When a (1-11)-oriented surface of TcAs4 (P-1, #2) is calculated with DFT (r2SCAN), the surface energy σ is 1.01 J/m^2.